Computed values

Ti4Si3O [Cmmm] by HSE12s => calculated band gap E_g 0.00 eV